When CoGa₂O₅ (C2/m) is calculated with r²SCAN+U, the density is 5.43 g/cm³ and the energy above competing phases is 104 meV/atom.
When CrVTe₄ (P2₁/c) is calculated with r²SCAN+rVV10, the energy of formation is -0.43 eV/atom.
When CoSnGe (P2₁) is calculated with r²SCAN, the density is 6.73 g/cm³, the energy above competing phases is 68 meV/atom, the cohesive energy is 3.96 eV/atom and the states at Fermi level is 0.09 per eV per atom.
We ran r²SCAN on the (121) surface of V2Os2H3 (Pbam) and found that its surface energy is 2.10 J/m2.
We ran r²SCAN on LiNbO3-type FeScO₃ and found that its energy of formation is -2.74 eV/atom.
We ran r²SCAN on Mn₂SnSb (Pnma) and found that its energy of formation is -0.13 eV/atom.
We ran PET-MAD, harmonic, on a structure that the potential relaxed and DFT didn't on InTiWN2 (Amm2) and found that its lowest optical phonon at Γ (negative if imaginary) by a learned potential is -12 cm⁻¹, its highest phonon at Γ without the LO shift by a learned potential is 705 cm⁻¹, its lowest phonon among the waves that double the cell (negative if imaginary) by a learned potential is -95 cm⁻¹, its most imaginary phonon (negative, or 0 if there is none) by a learned potential is -95 cm⁻¹ and its top of the phonon spectrum by a learned potential is 748 cm⁻¹.
We ran r²SCAN+U on a (11-26)-oriented surface of LiMnF₃ (R3c) and found that its surface energy is 0.70 J/m2.
When a (010)-oriented surface of Mn₂Ir (Cmmm) is calculated with r²SCAN, the surface energy is 2.47 J/m2.
We ran HSE on SrReO₃ (Pnma) and found that its theoretical band gap is 2.54 eV.
We ran r²SCAN on MgTcO₃ (R-3) and found that its net moment is 0.00 μB/atom.
We ran r²SCAN on Sc₂W (P4/nmm) and found that its energy of formation is 0.07 eV/atom.
When a (011)-oriented surface of NiPt (Pmma) is calculated with r²SCAN, the work function is 5.05 eV.
When AgNiPS4 (P1) is calculated with r²SCAN+rVV10, the density is 4.09 g/cm³, the energy above competing phases is 44 meV/atom, the cohesive energy is 3.74 eV/atom and the states at Fermi level is 0.13 per eV per atom.
We ran r²SCAN on FePdPtCr₂Te₄ (P3m1) (remark: the magnetic order is undecided) and found that its net moment is 0.31 μB/atom.
We ran r²SCAN on ZnHfO3 (Pca21) and found that its density is 8.71 g/cm³, its energy above competing phases is 67 meV/atom and its cohesive energy is 6.14 eV/atom.